Within r2SCAN+rVV10//rev-vdW-DF2, OH adsorbed on (111)-oriented iridium after prior adsorption of 1.9 C₅H₅ groups per nm² (surface cell area 1.61 nm²) (remark: the same calculation in rev-vdW-DF2 missed its lab check on clean surfaces; the layer has a lower arrangement that the search missed; the clean surface's cell may differ in width) is found to have a change in adsorbate binding energy from the clean surface (positive = weakened, negative = strengthened) of -0.08 eV. S on O's site next to interstitial Na in alpha-quartz SiO2 in P3221 (in its lowest form at each charge) was studied in DD-r2SCAN (remark: the supercell may bias an open shell's anisotropy; not checked against measurements), where its slope of the defect formation energy versus biaxial strain in the (001) plane (tensile positive) for charge state 0 equals -184 meV/%, its strain derivative of the defect formation energy for uniaxial stress along [100] (tensile strain positive), charge state 0, minimum over defect orientations equals -125 meV/% and its dE_f/dε for uniaxial stress ∥ [100] (ε > 0 in tension, q = 0, max. over orientations) equals -49 meV/%. interstitial O near the interface of Al2SiO5 on GaN(0001) (0.0 Å into the amorphous Al2SiO5 from interface 2, the N face, (000-1), of GaN against Al2SiO5, bonded to 1 Al + 3 Ga at charge +2, bonded to 1 Ga + 2 Si at charge -2) was studied in hybrid DFT (HSE06) (remark: one site in one model; its depth differs with its charge), where its net spin magnetic moment in charge state +1 equals 1 μ_B, its shortest bond length of the O atom, to N, charge state +1 equals 1.351 Å, its IAO atomic charge of O for the defect in charge state +1 equals -0.41 e and its max. Hirshfeld spin per atom (N, q = +1) equals 0.64 μ_B. Within r2SCAN molecular dynamics, the recoil ejection of Br from the surface of initially bare Si(100), with buckled dimers (p(2×2)), then modified (added HBr: 6.8 per nm²) (kick along the outward normal to the Br atom, which has 1 Br-Si bond to the surface and is outermost, 1.18 nm² cell at 0 K, one trajectory after a recoil of 4.076 eV, the departing fragment being the kicked atoms with any ligands that hung on them, less any that have broken away) (remark: may be off, as the trajectory didn't conserve energy well) is found to have a rise of the departing fragment at 18.39 fs of 0.56 Å, a rise of the departing fragment at 35.99 fs of 1.03 Å, a rise of the departing fragment at 57.99 fs of 1.51 Å, a rise of the departing fragment at 88.79 fs of 2.02 Å, a rise of the departing fragment at 126.19 fs of 2.52 Å and a rise of the departing fragment at 394.59 fs of 3.01 Å. Within HISS, a Si dangling bond (backed by two Si and one Ge) near the interface of HfO2/SiO2 on Si0.75Ge0.25(001) strained to Si (0.4 Å into the Si0.75Ge0.25 from interface 1, the upper (001) face of Si0.75Ge0.25 against SiO2, total charge 0, reaction: Si-H + H2O → Si-OH + H2) (remark: one path at one site in one model; the molecule starts bonded to another atom; the products have a lower arrangement; not checked against measurements) is found to have a ΔE = E_final − E_initial of 1.60 eV. Within DFT (r2SCAN), one excess Ni atom in hydrogenated a-SiCN at 39 at.% H (for q = +1, averaged over cells with only the lowest-energy site of each counted) (remark: the glass is a bond-switching model) is found to have a Bader charge of Ni of 0.37 e. Within ωB97M-V with measured sublimation enthalpies, the reaction Zn(C2H5)2(g) + 1/2 [CoCl2]2(g) → Co(s) + ZnCl2(g) + C2H4(g) + C2H6(g) (remark: this method missed its lab check) is found to have an enthalpy of reaction at 298 K of -1.90 eV. A Ga atom (bonded to 3 N at 1.95 to 1.99 Å and 1 Ga at 2.84 Å; 1.9 Å from the defect's centre; 6.0 Å into the GaN from the interface at the Ga face (0001) of GaN) at an N vacancy (charge 0; spin moment 1 μB; 6.0 Å into the GaN from the interface at the N face (000-1) of GaN) in a stack of Si3N4/GaN (polar faces) was studied in HSE06 ΔSCF (remark: atoms' shifts narrowly missed their lab check; one small model of the interface; the mean of any spin-split line), where its ΔEB(Ga 2p) relative to the same atom in the defect-free system equals -0.28 eV. Rh(acac)(CO)2(a) → Rh(CH3C(O)CHC(CH2)O)(CO)2(a) + H(a) over Rh(111) with 15.9 nm⁻² of preadsorbed Zn (1.57 nm² cell, acac: acetylacetonate) was studied in RPBE//rev-vdW-DF2 (remark: it binds differently on the clean surface), where its transition-state destabilization relative to the clean surface, both energies referenced to the gas (positive = less stable) equals 2.75 eV. Within harmonic transition-state theory on rev-vdW-DF2, the reaction CH2C(O)CHC(CH2)O* + O* → CH2C(O)CHC(CH)O* + OH* on the Pt(111) surface (remark: this method missed its lab check on barriers) is found to have a log₁₀(k1/s⁻¹), forward step, per site with θ = 1 for each adsorbed reactant, T = 200 °C of -2.6, a log₁₀(k1/s⁻¹), forward step, per site with θ = 1 for each adsorbed reactant, T = 300 °C of 0.1, a log₁₀(k1/s⁻¹), forward step, per site with θ = 1 for each adsorbed reactant, T = 400 °C of 2.1 and a common logarithm of the rate constant of the back reaction in s⁻¹ per site, at 300 °C and unit coverages of 0.8. Within DD-r2SCAN, a Cu_Ti center in rutile TiO2 in #136 (net spin moment: 5 μB for charge +2, 4 μB for charge +1, metastable defect configuration for charge +1) (remark: the same atoms are lower as another defect; depends on the cell's size; such values missed their lab check) is found to have a vertical emission energy for radiative electron capture at charge state +2 of 1.87 eV. An In atom (neighbours O at 2.05, 2.07, 2.16 and 2.18 Å; nearest metal Zn at 3.04 Å; 3.99 Å from the defect) at an O vacancy holding one H (charge 0; as H on metal; the missing O was bonded to 2 Ga and 2 Zn; nearest metals Ga at 1.8 Å, Ga at 2.1 Å, Zn at 2.5 Å, Zn at 2.9 Å and Zn at 2.9 Å) in non-crystalline In–Ga–Zn oxide with [In]:[Ga]:[Zn] = 1:3:6 was studied in LAK on r2SCAN geometries (remark: a learned potential made the glass; this form is never the stable one in HSE06), where its integrated s spin density within the atom's PAW sphere equals 0.014 electrons, its p component of the local spin magnetization in the PAW sphere equals 0.020 electrons and its l = 2 spin population in the atom's PAW augmentation sphere equals 0.012 electrons.